Computed values

compound, symmetry, case, functional, remark, result
ReMo2S5Te, #8, "sheet, 2L", vdW-DF-C09, -, density of states within about 0.2 eV of the Fermi energy 0.419 states/eV per atom
La3B2N4, -, "(100) film, film thickness ~7 Å", HSE06, -, calculated band gap E_g 0.0 eV
(11-20)-oriented Ni3Pt3Co surface, #160, 5.3 Å slab, PET-OMat-S (machine-learned potential), -, surface energy γ 2.3 J/m2
h-BN, P63/mmc, "sheet, 3 layers", HSEsol, -, valence band maximum below the vacuum level 6.7 eV
(0001)-oriented SnInI3 surface, #148, 7.8 Å slab, HSE06, -, surface energy γ 0.1 J/m2
RuNbGe, #187, -, PBEsol, -, enthalpy of formation -0.4 eV/atom
Li4SrBi2, C2/m, -, r²SCAN, -, median optical transition energy E_med 3.500 eV
Y2BaO4, #227, "cesium dopant on a barium site, 1/8 substitution", HSE06, "doubtful: the run may have ended in a false, metastable or unconverged electronic or spin state", energy of substitution 6.1 eV
(100)-oriented NiCuSrF6 surface, #5, 10.8 Å slab, r²SCAN, -, valence band maximum below the vacuum level 6.6 eV
InPtRh2, #139, "neutral indium-on-platinum antisite defect, vs. pure elements, 32 atoms/cell", vdW-DF-cx, doubtful: it includes the strain energy of another functional's geometry, defect formation enthalpy ΔH_f -0.5 eV
AuK2Br4, #123, -, r²SCAN, -, unit cell dimension a 7.491 Å; c 4.272 Å
(100)-oriented GaAuMg2Se4 surface, #121, 8.9 Å slab, r²SCAN, -, valence band maximum below the vacuum level 6.1 eV